First-principles data

compound, space group, method, result
Al2NbTi3W2, I4mm, r²SCAN, mass density 8.387 g cm⁻³; mean nearest-neighbour distance 2.747 Å; lattice parameter along the a axis 4.621 Å; lattice parameter c 12.21 Å; average distance from Ti to its 14 nearest neighbors 2.951 Å; average distance from Nb to its 14 nearest neighbors 2.954 Å
Cu4SnBi, F-43m, r²SCAN, mass density 9.935 g cm⁻³; mean nearest-neighbour distance 2.724 Å; lattice parameter along the a axis 7.300 Å; mean distance between the copper site and the 6 closest atoms 2.581 Å
Ga2Li2SeTe3, C2, r²SCAN, mass density 4.518 g cm⁻³; mean nearest-neighbour distance 2.538 Å; lattice parameter along the a axis 13.01 Å; b-axis length 6.304 Å; lattice parameter c 6.198 Å; conventional-cell β 117.2 °
Li5Se, P-62m, r²SCAN, mass density 1.805 g cm⁻³; mean nearest-neighbour distance 2.737 Å; lattice parameter along the a axis 5.264 Å; lattice parameter c 4.357 Å; mean distance between the lithium site and the 12 closest atoms 2.938 Å
GaB2N2As, P3m1, r2SCAN+rVV10, mass density 4.712 g cm⁻³; mean nearest-neighbour distance 1.859 Å; lattice parameter along the a axis 2.646 Å; lattice parameter c 22.59 Å; average As-site bond length (first coordination sphere) 2.744 Å
AuZn, P4/nmm, r²SCAN, mass density 13.46 g cm⁻³; mean nearest-neighbour distance 2.639 Å; lattice parameter along the a axis 3.435 Å; lattice parameter c 5.484 Å; mean distance between the zinc site and the 10 closest atoms 2.766 Å
ZnSiPBi, I212121, HSE, mass density 5.725 g cm⁻³; mean nearest-neighbour distance 2.426 Å; lattice parameter along the a axis 5.679 Å; b-axis length 5.888 Å; lattice parameter c 11.57 Å; mean distance between the bismuth site and the 4 closest atoms 2.655 Å
CCoPtY2, P4/mmm, r²SCAN, mass density 8.422 g cm⁻³; mean nearest-neighbour distance 2.314 Å; lattice parameter along the a axis 4.957 Å; lattice parameter c 3.562 Å; mean distance between the platinum site and the 8 closest atoms 3.052 Å
LiGeP, P3m1, r²SCAN, mass density 3.226 g cm⁻³; mean nearest-neighbour distance 2.488 Å; lattice parameter along the a axis 3.564 Å; lattice parameter c 5.173 Å; mean distance between the lithium site and the 6 closest atoms 2.863 Å
Ca2SF2, I4/mmm, HSE, mass density 3.001 g cm⁻³; mean nearest-neighbour distance 2.460 Å; average distance from S to its 20 nearest neighbors 3.402 Å
AsBr2Cl4K2Na, I4/mmm, r²SCAN, mass density 2.715 g cm⁻³; mean nearest-neighbour distance 2.767 Å; lattice parameter along the a axis 7.299 Å; lattice parameter c 10.97 Å; mean distance between the potassium site and the 12 closest atoms 3.728 Å
Cl3Li7O2, I4/mmm, GGA-PBEsol, mass density 2.098 g cm⁻³; mean nearest-neighbour distance 2.066 Å; lattice parameter along the a axis 3.816 Å; lattice parameter c 20.32 Å; average Cl-site bond length (first coordination sphere) 2.692 Å